transition-state theory on r²SCAN+rVV10 gives the reaction O-H* + MoO2Cl2 → O-MoO2Cl* + HCl at a full inhibitor layer of aniline (bound by aniline + OH* → C6H6N* + H2O; 3.4 per nm²) on amorphous SiO2 with 4.1 OH per 100 Å² of surface (at a gas pressure of 10 Pa, in a 1.45 nm² simulation cell) (remark: not checked against measurements; one patch of a glass that a learned potential made; the slab has a lower form; with estimated vibrations) a log10 of the net rate per site in s⁻¹, ignoring competing reactions (250 °C) of -11.4, a log10 of the net rate per site in s⁻¹, ignoring competing reactions (400 °C) of -8.9 and a log10 of the net rate per site in s⁻¹, ignoring competing reactions (550 °C) of -7.3.
transition-state theory on optB88-vdW//r²SCAN+rVV10 predicts that the reaction RuCpEt(CO)2 → Ru(C5H5)Et(CO)* + CO* (RuCpEt(CO)2 = dicarbonyl(cyclopentadienyl)(ethyl)ruthenium) on bare W(110) (1.13 nm² cell, gas at 10 Pa) (remark: r2SCAN+rVV10 missed its lab check on sticking probabilities; a higher saddle may lie on the way; an unconfirmed saddle; with estimated vibrations) has a log10 of the net rate per site in s⁻¹, ignoring competing reactions (150 °C) of 4.2, a log10 of the net rate per site in s⁻¹, ignoring competing reactions (250 °C) of 4.1, a log10 of the net rate per site in s⁻¹, ignoring competing reactions (350 °C) of 4.0 and a log10 of the net rate per site in s⁻¹, ignoring competing reactions (450 °C) of 3.7.
transition-state theory on optB88-vdW//r²SCAN+rVV10 predicts that the reaction RuCpEt(CO)2 → Ru(C5H5)Et(CO)* + CO (RuCpEt(CO)2 = dicarbonyl(cyclopentadienyl)(ethyl)ruthenium) at a full inhibitor layer of acetylacetone (enol) (bound by Hacac + NH2* → C5H7O2* + NH3; 3.4 per nm²) on a-Si3N4 with 4.3 NH2/nm² and 4.3 NH/nm² (at a gas pressure of 10 Pa, in a 1.16 nm² simulation cell) (remark: not checked against measurements; a structure isn't fully relaxed; from a constrained structure, not a true saddle; its edge-sharing tetrahedra may be unusually reactive; one patch of a glass that a learned potential made; the final products' energy is unknown; the slab has a lower form; with estimated vibrations) has a log10 of the net rate per site in s⁻¹, ignoring competing reactions (150 °C) of -81.1, a log10 of the net rate per site in s⁻¹, ignoring competing reactions (250 °C) of -65.7 and a log10 of the net rate per site in s⁻¹, ignoring competing reactions (350 °C) of -55.2.
transition-state theory on HSE06-D3(BJ)//r²SCAN+rVV10 predicts that the reaction O-H* + HfCp2Me2 → O-Hf(C5H5)Me2* + CpH (HfCp2Me2 = bis(cyclopentadienyl)dimethylhafnium) at a full inhibitor layer of acetylacetone (enol) (bound by Hacac + OH* → C5H7O2* + H2O; 3.3 per nm²), less one molecule per cell, on amorphous HfO2 with 6.7 OH per 100 Å² of surface (at a gas pressure of 10 Pa, in a 1.19 nm² simulation cell) (remark: not checked against measurements; from a constrained structure, not a true saddle; one patch of a glass that a learned potential made; the final products' energy is unknown; with estimated vibrations) has a log10 of the net rate per site in s⁻¹, ignoring competing reactions (150 °C) of -45.4, a log10 of the net rate per site in s⁻¹, ignoring competing reactions (250 °C) of -37.2 and a log10 of the net rate per site in s⁻¹, ignoring competing reactions (350 °C) of -31.7.
transition-state theory on rev-vdW-DF2//r²SCAN+rVV10 gives the reaction [C6H5N]H* + Mo(NMe2)4 → [C6H5N]Mo(NMe2)3* + HNMe2 (Mo(NMe2)4 = tetrakis(dimethylamido)molybdenum) at a full inhibitor layer of aniline (bound by aniline → C6H6N* + ½ H2; 2.6 per nm²) on bare Mo(110) (1.54 nm² cell, gas at 10 Pa) (remark: not checked against measurements; with estimated vibrations) a log10 of the net rate per site in s⁻¹, ignoring competing reactions (150 °C) of -18.3, a log10 of the net rate per site in s⁻¹, ignoring competing reactions (250 °C) of -15.8 and a log10 of the net rate per site in s⁻¹, ignoring competing reactions (350 °C) of -14.1.
transition-state theory on ωB97M-V//r²SCAN+rVV10 predicts that the reaction SiPh(OMe)3 → SiPh(OMe)2* + OMe* (SiPh(OMe)3 = trimethoxy(phenyl)silane) on amorphous Al2O3 with 7.2 OH per 100 Å² of surface (at a gas pressure of 10 Pa, in a 2.22 nm² simulation cell) (remark: r2SCAN+rVV10 missed its lab check on sticking probabilities; a product has no bond to the surface, and might desorb; one patch of a glass that a learned potential made; the product can fall back, so it assumes a further step that takes 1 s; the slab has a lower form; with estimated vibrations) has a log10 of the net rate per site in s⁻¹, ignoring competing reactions (150 °C) of -7.0, a log10 of the net rate per site in s⁻¹, ignoring competing reactions (250 °C) of -6.4, a log10 of the net rate per site in s⁻¹, ignoring competing reactions (350 °C) of -8.0 and a log10 of the net rate per site in s⁻¹, ignoring competing reactions (450 °C) of -9.2.
transition-state theory on r²SCAN+rVV10 gives the reaction Ru(EtCp)(NC4H4) → C11H12NRu* + H* (by C-H scission; Ru(EtCp)(NC4H4) = (ethylcyclopentadienyl)(pyrrolyl)ruthenium) at a full inhibitor layer of (dimethylamino)trimethylsilane (bound by SiMe3(NMe2) → SiC5H14N* + ½ H2; 1.9 per nm²) on clean Ru(0001) (at a gas pressure of 10 Pa, in a 1.57 nm² simulation cell) (remark: not checked against measurements; assumes that the H is carried off; from a constrained structure, not a true saddle; the inhibitors move aside, over an unknown barrier; the top may be a constrained point on the way into the layer; with estimated vibrations) a log10 of the net rate per site in s⁻¹, ignoring competing reactions (150 °C) of -3.9, a log10 of the net rate per site in s⁻¹, ignoring competing reactions (250 °C) of -3.5 and a log10 of the net rate per site in s⁻¹, ignoring competing reactions (350 °C) of -3.3.
transition-state theory on optB88-vdW//r²SCAN+rVV10 gives the reaction RuO4 → RuO3* + O* at a full inhibitor layer of 1-hexyne (bound by BuCCH → C6H9* + ½ H2; 6.1 per nm²), less one molecule per cell, on clean Cu(111) (at a gas pressure of 10 Pa, in a 1.48 nm² simulation cell) (remark: not checked against measurements; from a constrained structure, not a true saddle; the product can fall back, so it assumes a further step that takes 1 s; with estimated vibrations) a log10 of the net rate per site in s⁻¹, ignoring competing reactions (150 °C) of -5.2, a log10 of the net rate per site in s⁻¹, ignoring competing reactions (250 °C) of -4.1 and a log10 of the net rate per site in s⁻¹, ignoring competing reactions (350 °C) of -3.3.
transition-state theory on rev-vdW-DF2//r²SCAN+rVV10 gives the reaction O-H* + Hf(NMe2)4 → O-Hf(NMe2)3* + HNMe2 (Hf(NMe2)4 = tetrakis(dimethylamido)hafnium) at a full inhibitor layer of butanethiol (bound by BuSH + OH* → C4H9S* + H2O; 3.0 per nm²), less one molecule per cell, on hydroxylated m-ZrO2(-111) with 4.5 bridging OH/nm² (at a gas pressure of 10 Pa, in a 1.33 nm² simulation cell) (remark: not checked against measurements; an unconfirmed saddle; the separated products may be too high; with estimated vibrations) a log10 of the net rate per site in s⁻¹, ignoring competing reactions (150 °C) of -4.9, a log10 of the net rate per site in s⁻¹, ignoring competing reactions (250 °C) of -5.5 and a log10 of the net rate per site in s⁻¹, ignoring competing reactions (350 °C) of -5.9.
transition-state theory on optB88-vdW//r²SCAN+rVV10 gives the reaction ZnEt2 → C4H9Zn* + H* (by C-H scission, on the surface's metal atoms; ZnEt2 = diethylzinc) on clean TiN(100) (at a gas pressure of 10 Pa, in a 1.16 nm² simulation cell) (remark: r2SCAN+rVV10 missed its lab check on sticking probabilities; assumes that the H is carried off) a log10 of the net rate per site in s⁻¹, ignoring competing reactions (150 °C) of -8.0, a log10 of the net rate per site in s⁻¹, ignoring competing reactions (250 °C) of -6.6, a log10 of the net rate per site in s⁻¹, ignoring competing reactions (350 °C) of -5.6 and a log10 of the net rate per site in s⁻¹, ignoring competing reactions (450 °C) of -4.9.
transition-state theory on ωB97M-V//r²SCAN+rVV10 predicts that the reaction [C4H9S]* + Ru(tmm)(CO)3 → [C4H9S]Ru(tmm)(CO)2* + CO (Ru(tmm)(CO)3 = tricarbonyl(trimethylenemethane)ruthenium) at a full inhibitor layer of butanethiol (bound by BuSH + OH* → C4H9S* + H2O; 3.1 per nm²), less one molecule per cell, on amorphous Ta2O5 with 4.7 OH per nm² (1.27 nm² cell, gas at 10 Pa) (remark: not checked against measurements; an unconfirmed saddle; one patch of a glass that a learned potential made; the slab has a lower form; with estimated vibrations) has a log10 of the net rate per site in s⁻¹, ignoring competing reactions (150 °C) of -13.4, a log10 of the net rate per site in s⁻¹, ignoring competing reactions (250 °C) of -11.1 and a log10 of the net rate per site in s⁻¹, ignoring competing reactions (350 °C) of -9.5.